Simulation summary

When barium zincate (P3_121, trigonal) is calculated with r2SCAN, the donor level depth EC − ED (hydrogenic model) is 40.9 meV, the effective Bohr radius of a hydrogenic donor is 12.9 Å and the static relative permittivity εr screening a point charge is 13.6.
We ran r2SCAN on Ga2TeS2 (Cc, monoclinic) and found that its donor level depth EC − ED (hydrogenic model) is 25.7 meV, its effective Bohr radius of a hydrogenic donor is 25.0 Å and its static relative permittivity εr screening a point charge is 11.2.
We ran r2SCAN on Zn2SiSe4 (I-42m, tetragonal) and found that its donor level depth EC − ED (hydrogenic model) is 41.8 meV, its effective Bohr radius of a hydrogenic donor is 19.1 Å and its static relative permittivity εr screening a point charge is 9.0.
When wurtz-stannite Ag2CdSiS4 is calculated with r2SCAN, the donor level depth EC − ED (hydrogenic model) is 43.1 meV, the effective Bohr radius of a hydrogenic donor is 19.1 Å and the static relative permittivity εr screening a point charge is 8.8.
When GaSiTe (R-3m, rhombohedral) is calculated with r2SCAN+rVV10, the donor level depth EC − ED (hydrogenic model) is 33.0 meV, the effective Bohr radius of a hydrogenic donor is 20.5 Å and the static relative permittivity εr screening a point charge is 10.5.
We ran r2SCAN on CdSiAsP (I212121) and found that its donor level depth EC − ED (hydrogenic model) is 25.5 meV, its effective Bohr radius of a hydrogenic donor is 21.7 Å and its static relative permittivity εr screening a point charge is 12.9.
We ran r2SCAN on AgCd2InS4 (I-42m, tetragonal) and found that its donor level depth EC − ED (hydrogenic model) is 24.6 meV, its effective Bohr radius of a hydrogenic donor is 31.3 Å and its static relative permittivity εr screening a point charge is 9.3.
When Mg2SeS (P-4m2) is calculated with r2SCAN, the donor level depth EC − ED (hydrogenic model) is 102.5 meV, the effective Bohr radius of a hydrogenic donor is 11.0 Å and the static relative permittivity εr screening a point charge is 6.5.
When bismuth scandate (R3c, rhombohedral) is calculated with r2SCAN, the donor level depth EC − ED (hydrogenic model) is 8.8 meV, the effective Bohr radius of a hydrogenic donor is 21.1 Å and the static relative permittivity εr screening a point charge is 38.6.
We ran r2SCAN on Ge3P4 (P-43m) and found that its donor level depth EC − ED (hydrogenic model) is 18.1 meV, its effective Bohr radius of a hydrogenic donor is 25.2 Å and its static relative permittivity εr screening a point charge is 15.7.
We ran r2SCAN+rVV10 on HgBeSe2 (I-42d, tetragonal) and found that its donor level depth EC − ED (hydrogenic model) is 9.8 meV, its effective Bohr radius of a hydrogenic donor is 48.8 Å and its static relative permittivity εr screening a point charge is 14.9.
We ran r2SCAN on Ba5Ta4O15 (P-3m1, trigonal) and found that its donor level depth EC − ED (hydrogenic model) is 34.3 meV, its effective Bohr radius of a hydrogenic donor is 5.89 Å and its static relative permittivity εr screening a point charge is 36.4.
When InSiSe3 (R-3, rhombohedral) is calculated with r2SCAN, the donor level depth EC − ED (hydrogenic model) is 21.2 meV, the effective Bohr radius of a hydrogenic donor is 30.3 Å and the static relative permittivity εr screening a point charge is 11.5.
We ran r2SCAN+rVV10 on hafnium trisulfide (P2_1/m, monoclinic) and found that its donor level depth EC − ED (hydrogenic model) is 208.1 meV, its effective Bohr radius of a hydrogenic donor is 3.6 Å and its static relative permittivity εr screening a point charge is 9.4.
When La2Te2S (Pnma, orthorhombic) is calculated with r2SCAN+rVV10, the donor level depth EC − ED (hydrogenic model) is 28.8 meV, the effective Bohr radius of a hydrogenic donor is 13.9 Å and the static relative permittivity εr screening a point charge is 17.9.
When hemimorphite (Zn4Si2O7(OH)2·H2O) is calculated with r2SCAN, the donor level depth EC − ED (hydrogenic model) is 237.0 meV, the effective Bohr radius of a hydrogenic donor is 5.6 Å and the static relative permittivity εr screening a point charge is 5.8.
We ran r2SCAN on ZnBeGe2N4 (I-4, tetragonal) and found that its donor level depth EC − ED (hydrogenic model) is 41.9 meV, its effective Bohr radius of a hydrogenic donor is 17.7 Å and its static relative permittivity εr screening a point charge is 9.7.
When Y2Be2SiO7 (P-421m) is calculated with LDA, the donor level depth EC − ED (hydrogenic model) is 122.2 meV, the effective Bohr radius of a hydrogenic donor is 5.7 Å and the static relative permittivity εr screening a point charge is 10.6.
When CuGa5Se8 (C2, monoclinic) is calculated with r2SCAN+rVV10, the donor level depth EC − ED (hydrogenic model) is 15.8 meV, the effective Bohr radius of a hydrogenic donor is 40.4 Å and the static relative permittivity εr screening a point charge is 11.2.
We ran r2SCAN on K2Cu2ThS4 (C2/m) and found that its donor level depth EC − ED (hydrogenic model) is 217.2 meV, its effective Bohr radius of a hydrogenic donor is 3.1 Å and its static relative permittivity εr screening a point charge is 10.7.
When AgZn2GaS4 (I-42m, tetragonal) is calculated with r2SCAN, the donor level depth EC − ED (hydrogenic model) is 35.6 meV, the effective Bohr radius of a hydrogenic donor is 22.8 Å and the static relative permittivity εr screening a point charge is 8.8.
We ran r2SCAN on BaSm2O4 (Pnma, orthorhombic) and found that its donor level depth EC − ED (hydrogenic model) is 36.01 meV, its effective Bohr radius of a hydrogenic donor is 9.4 Å and its static relative permittivity εr screening a point charge is 20.8.
When HoGaO3 (Pnma, orthorhombic) is calculated with r2SCAN, the donor level depth EC − ED (hydrogenic model) is 23.6 meV, the effective Bohr radius of a hydrogenic donor is 16.4 Å and the static relative permittivity εr screening a point charge is 18.3.
When BaMg2Sb2 (P-3m1) is calculated with r2SCAN+rVV10, the donor level depth EC − ED (hydrogenic model) is 38.1 meV, the effective Bohr radius of a hydrogenic donor is 12.6 Å and the static relative permittivity εr screening a point charge is 14.3.